First-principles data

Formula; Case; Functional; Remark; Log10 of the net rate per site in s⁻¹, ignoring competing reactions (150 °C); Log10 of the net rate per site in s⁻¹, ignoring competing reactions (250 °C); Log10 of the net rate per site in s⁻¹, ignoring competing reactions (350 °C)
a-HfO₂ slab with 6.7 surface OH per nm²; "reaction [C4H9S]* + HfCp(OMe)3 → OMe* + [C4H9S]Hf(C5H5)(OMe)2 (HfCp(OMe)3 = (cyclopentadienyl)trimethoxohafnium) at a full inhibitor layer of butanethiol (bound by BuSH + OH* → C4H9S* + H2O; 3.3 per nm²), less one molecule per cell,, 1.19 nm² surface unit cell, gas-phase pressure of 10 Pa"; transition-state theory on rev-vdW-DF2//r²SCAN+rVV10; "not checked against measurements; no saddle was found; one patch of a glass that a learned potential made; the products lie above the transition state; with estimated vibrations"; -9.5; -6.9; -5.1